- amorphous Ga-Zn oxide (Ga:Zn = 2:1), 12 O atoms (those within 4 Å of the defect) at interstitial H (charge -1; as H on metal; nearest metals Zn at 1.7 Å, Ga at 1.7 Å, Ga at 2.8 Å, Ga at 3.0 Å and Ga at 3.4 Å): r2SCAN (remark: not checked against measurements; a learned potential made the glass; usually not the lowest form at this charge; without the cell's charged background, about 0.2 eV higher per unit of positive charge) mean initial-state O 1s binding-energy shift (relative to the same atoms without the defect) -0.12 eV
- GeS2 in non-crystalline form, one Cl2 molecule, static geometry at the minimum-energy site of one simulation cell, centre 3.68 Å from the closest atom of the guest-free glass, closest contact Cl···S = 2.65 Å: r2SCAN+rVV10 (remark: a learned potential made the glass; for the intact gas, which may also react with the glass) harmonic wavenumber of the guest with the glass held still (highest mode) 320 cm-1, harmonic wavenumber of the guest with the glass held still (2nd highest mode) 140 cm-1, harmonic wavenumber of the guest with the glass held still (3rd highest mode) 130 cm-1, harmonic wavenumber of the guest with the glass held still (4th highest mode) 90 cm-1, harmonic wavenumber of the guest with the glass held still (5th highest mode) 50 cm-1, harmonic wavenumber of the guest with the glass held still (6th highest mode) 30 cm-1
- the reaction Ru(CH2CHCHCH2)(PhEt)* → Ru(PhEt)* + CH2CHCHCH2* on Ru(10-11), PhEt: ethylbenzene: harmonic transition-state theory on RPBE//rev-vdW-DF2 (remark: an adsorbate's ring lies on the surface, and has nearly left its metal) log10 of the forward rate constant in s⁻¹ (200 °C) 11.3, log10 of the forward rate constant in s⁻¹ (300 °C) 11.6, log10 of the forward rate constant in s⁻¹ (400 °C) 11.8
- pristine α-Al2O3(0001), etch step PF3(g) → F (on 1 Al) + PF2 (on 1 Al and 1 O), with the surface's Al-O parted (PF3 breaking its P-F bond), supercell cross-section 1.37 nm²: r2SCAN+rVV10 F-P distance at the transition state (a bond that the reaction breaks) 1.86 Å
- first transition state in the aqueous cleavage of the Si-O bond of Si(OSiH3)(OH)F-OSiH3 (a cluster model of SiO2) by two HF, 3 further explicit waters, etchant at 1 mol/L, its parts already together, associative path; at this point: Si-F forms: ωB97M-V/SMD//B3LYP-D4 Si-O Wiberg bond order (bond to the leaving group) 0.71, intrinsic atomic orbital charge on the central Si 1.97 e, intrinsic atomic orbital charge on the leaving O -1.00 e, Si-F Wiberg bond order (forming bond) 0.18
- monoclinic zirconium dioxide, Tc_Zr defect, charge 0, spin 3/2, about C1 symmetry, nucleus: Zr with 7 O at 2.06 to 2.29 Å, 3.36 Å from the atom with the most spin: PBEsol on HSE06 geometries (remark: hardly checked against measurements for such a metal; the isotropic part is numerically unsure by about 3 MHz; the isotropic part lacks core polarization) isotropic ⁹¹Zr hyperfine coupling a -5.16 MHz
- reaction Rh(cyclo[CCHCHCHCH])* → Rh* + cyclo[CCHCHCHCH]* on Si-terminated MnP-type RhSi(011) (axes b < a < c) precovered with 15.2 Si per nm², cell cross-section 1.58 nm^2: optB88-vdW//rev-vdW-DF2 (remark: the same calculation in rev-vdW-DF2 missed its lab check on clean surfaces' barriers; the saddle has no imaginary mode on a rigid slab; the surface itself rearranges) reverse activation barrier from the separately adsorbed products 0.72 eV, energy of the transition state less that on the clean surface, both relative to the gas -1.37 eV
- cleavage of adsorbed SiH4 to adsorbed SiH3 plus adsorbed H on Ru/Si-terminated CsCl-type RuSi(110) precovered to 16.5 Ru per nm², cell cross-section 0.97 nm^2: harmonic transition-state theory on RPBE//rev-vdW-DF2 (remark: the program warned about an electronic state; no saddle, as the path falls straight to the products; may be too fast, as any rise to the separated fragments isn't counted; a reactant or product has no intact minimum; further bonds break past the saddle) log10 of the backward rate constant in s⁻¹ (300 °C, per site at unit coverages) 11.3
- zinc-blende gallium arsenide in F-43m, cubic, C_As-As_Ga, charge -1, atom: As with 1 C at 2.05 Å and 3 As at 2.64 to 2.72 Å, part of the defect: r2SCAN ΔSCF (remark: such values missed their lab check; one k-point can split like atoms by about 0.3 eV) core-level As 3d binding-energy shift (relative to the perfect crystal) 0.54 eV, initial-state part of the As 3d shift (relative to the perfect crystal) 0.70 eV, final-state (screening) part of the As 3d shift (relative to the perfect crystal) -0.16 eV
- rutile germania, Ti_i defect: r2SCAN with HSE06 band edges (remark: a lower state may be missing; less sure for a partly filled d or f shell; an unsure finite-size correction; the host's gap may be too narrow) transition level above valence band (+4/+2) 2.28 eV, transition level below conduction band (+4/+2) 1.48 eV
- indium gallium oxide (amorphous, 1 In per 2 Ga), O atom (bonded to 2 In and 1 Ga; 3.63 Å from the defect) at interstitial H (charge -1; as H on metal; nearest metals Ga at 1.6 Å, In at 1.9 Å, Ga at 2.9 Å, Ga at 3.3 Å and In at 3.6 Å): LAK on r2SCAN geometries (remark: such values missed their lab check; a learned potential made the glass; usually not the lowest form at this charge) quadrupole coupling C_Q of ¹⁷O 4.87 MHz
- otherwise uncovered AlN(11-20), reaction N2H4(g) + H* → N2H3* + H2(g) (exchange with a surface group; the molecule's H atom bonds to the surface group's H atom, and the rest of the molecule stays on the surface) at a surface Al atom, slab area 1.07 nm² per cell: r2SCAN+rVV10 (remark: not checked against measurements) adsorption energy before reaction (negative if bound) -2.48 eV, reaction energy (from the separated reactants to the separated products) -1.51 eV, reaction energy (from the separated reactants to the adsorbed products, before desorption) -1.73 eV, desorption energy of the gaseous product 0.22 eV
- an extra Ti atom in fluorosilicate glass (SiOF) with 7% F, charge +1, mean over cells' lowest sites: r2SCAN (remark: this method missed its lab check; the glass is a bond-switching model) distance from Ti to its nearest atom 1.75 Å
- indium gallium oxide (amorphous, 1 In per 1 Ga), O atom (bonded to 2 In and 1 Ga; 3.95 Å from the defect) at interstitial H (charge +1; as a hydroxyl; nearest metals Ga at 2.4 Å, In at 2.6 Å, In at 2.6 Å, In at 2.7 Å and In at 2.9 Å): HSE06 on r2SCAN geometries (remark: such values missed their lab check; a learned potential made the glass; the sign means little, as η is near 1) quadrupole coupling C_Q of ¹⁷O 2.69 MHz
- gaseous Mo(GeH2Cl)Cl4: ωB97X-D3(BJ) dipole moment 3.21 D
- H-terminated Si(100)-(2×1) with one H per dimer atom, reaction Si-H* + SiH2(NEt2)2 → Si-NEt2* + SiH3(NEt2) (ligand's swap with surface hydrogen), slab area 1.18 nm² per cell: r2SCAN+rVV10 change in the cell's outward dipole (after the step, with any gaseous product gone, from the surface before the step) 0.24 e Å
- dried amorphous SiO2, with strained, exposed Si and 1.4 free OH per nm², reaction O-H* + Si2Cl6 → O-Si(SiCl3)Cl2* + HCl (first ligand exchange; SiCl3 = trichlorosilyl), slab area 1.45 nm² per cell: r2SCAN+rVV10 (remark: one patch of a glass that a learned potential made) zero-point correction to the transition-state energy (relative to the separated reactants) -0.01 eV, zero-point correction to the reaction energy (from the separated reactants to the separated products) -0.09 eV
- amorphous In-Ga-Zn oxide (In:Ga:Zn = 1:3:6), O atom (bonded to 1 In, 1 Ga and 2 Zn; 3.12 Å from the defect) at an O vacancy holding one H (charge +1; as H on metal; the missing O was bonded to 3 In and 1 Zn; nearest metals In at 2.2 Å, In at 2.5 Å, Zn at 2.5 Å, In at 2.5 Å and In at 3.0 Å): HSE06 on r2SCAN geometries (remark: such values missed their lab check; a learned potential made the glass) quadrupole coupling C_Q of ¹⁷O 1.77 MHz
- gas-phase protolysis Co(EtCp)2 + HCOOH → Co(EtCp)(HCOO) + EtCpH, EtCpH: 1-ethylcyclopentadiene: ωB97X-D3(BJ) activation entropy at 298 K and 1 bar (from separated reactants, quartet path) -141.6 J/(mol K), zero-point contribution to the activation enthalpy (from separated reactants, quartet path) -14.3 kJ/mol
- TiSi2 (titanium disilicide) in Fddd, orthorhombic, randomly distributed substitutional Co on Ti sites, 11.9 defects per 100 lattice sites, i.e. 36% of the Ti sublattice, static lattice, directionally averaged: LDA + Kubo-Greenwood on PBEsol geometries residual resistivity 222 μΩ cm, residual resistivity per defect concentration 19 μΩ cm per % of sites
- IrO2 (iridium oxide) in P42/mnm, tetragonal, vacancy-mediated Ti diffusion, substitutional on the Ir site, paired with V_Ir: optB86b-vdW on r2SCAN geometries (remark: not checked against measurements; a lower path may be missing; activation energies built on it missed their lab check) migration barrier (along [001]) 4.72 eV, upper bound on the migration barrier (in all three dimensions) 4.72 eV, top of the highest hop in which the guest moves (above the lowest guest-vacancy pair) 2.46 eV
- ferroelectric Pca2_1 Hf0.5Zr0.5O2(001) film sandwiched between Mo(110) electrodes under short-circuit conditions, 8 cation planes thick, ordered alloy, bcc Mo strained to fit the film, abrupt single-domain model, polarization counted from cubic fluorite, with Zr in place of all the outermost cations at its top interface, polarized toward the top interface, planes counted from the interface that the polarization points away from: r2SCAN+rVV10 (remark: not checked against measurements) density of states at the Fermi level in cation plane 7 0.0067 per eV per cation, density of states at the Fermi level in cation plane 8 0.14 per eV per cation
- bare InP(110) surface, etch step SF6(g) → 2 F (each on 1 In) + SF4 (near the surface, with no covalent bond to it) (SF6 breaking its S-F bond), 1.47 nm^2 surface supercell: rev-vdW-DF2//r2SCAN+rVV10 (remark: not checked against measurements; a spin crossing wasn't calculated) activation barrier (from the adsorbed state) 0.59 eV, transition-state energy (relative to the separated reactants) 0.37 eV, overall barrier (largest rise from any state to a later one) 0.59 eV
- Cu(100) (clean surface), surface Cu atom (bonded to 8 Cu, and to C of the adsorbate; 0.1 Å above the adsorbate-free surface's top heavy atom; one of 3 alike) beside the adsorbed product of the step CoCp(CO)2 → Co(C5H5)(CO)* + CO*, at a coverage of 0.99/nm²: r2SCAN+rVV10 (remark: the product may have lower forms) shortest bond length Cu-Cu 2.49 Å, longest bond length Cu-Cu 2.55 Å, bond length Cu-C (to the adsorbate) 2.06 Å
- GeH4 adsorbed on H-terminated 4H-SiC(0001), with one H on each top Si atom, associative (non-dissociative) adsorption at 1.02 nm⁻²: r2SCAN+rVV10 shortest nonbonded distance from adsorbate Ge to surface H 3.40 Å, largest change in Ge-H bond length on adsorption 0.002 Å
- gallium zinc oxide (amorphous, 5 Ga per 1 Zn), Ga atom (bonded to 4 O at 1.80 to 1.85 Å), pristine, quenched model 7: LAK on r2SCAN geometries (remark: such values missed their lab check; a learned potential made the glass) quadrupole coupling C_Q of ⁷¹Ga 13.1 MHz
- antipolar orthorhombic (Pbca) HfO2 with Na on 6.25% of the cation sites and compensating vacancies on 4.69% of the O sites, stress-free, one quasi-random Hf30Na2O61 cell: r2SCAN+rVV10 mean Bader charge of Na 0.88 e, mean Bader charge of Hf 2.72 e, mean Bader charge of O -1.36 e
- reaction Al(CH3CH(CH2)CH3)* + H* → Al* + CH3CH(CH3)CH3* on Al-terminated D023-ZrAl3(110): RPBE//rev-vdW-DF2 (remark: this method puts whole depositions too far uphill) reaction energy (each species adsorbed separately) -0.29 eV
- the aqueous cleavage of the Si-O bond of Si(OH)2F-OSi(OH)3 (a cluster model of SiO2) by water, 4 further explicit waters, in pure water, associative path: PBE0-D3(BJ)/SMD//B3LYP-D4 (remark: this method missed its lab check) Gibbs energy barrier at 25 °C (largest rise from the reactants or any minimum reached first) 55.6 kJ/mol, log10 of the Eyring rate per bond in s⁻¹ (25 °C, in pure water) 3.1
- Ni(EtCp) adsorbed on Al-terminated NiAl(100): rev-vdW-DF2 (remark: this method missed its lab check) formation energy (against Ni(s), CH4(g) and H2(g)) 4.50 eV
- beta-Ga2O3 in C2/m, Ge on Ga's site next to Zn on Ga's site, charge +1, spin 1/2, on the Ga site with 4 O at a mean 1.84 Å and the Ga site with 4 O at a mean 1.84 Å, about C1 symmetry, nucleus: Ga with 4 O at 1.82 to 1.87 Å, 3.23 Å from the atom with the most spin: DD-PBE0 on HSE06 geometries net spin on the atom (in its Voronoi cell) -0.003 electrons
- interstitial O near the a-HfO2/a-Al2O3 interface, host: amorphous Al2O3, depth from interface 2: 0.3 Å, coordination at charge 0: 2 Al + 1 Hf, at charge -2: 2 Al + 1 Hf: r2SCAN (remark: one site in one model; a metastable level in HSE06; includes a wider rearrangement of the stack; the defect moves or rebonds away from this site; not converged with the cell's size; the same calculation in HSE06 missed its lab check) transition level above valence band of amorphous HfO2 (-1/-2) 0.79 eV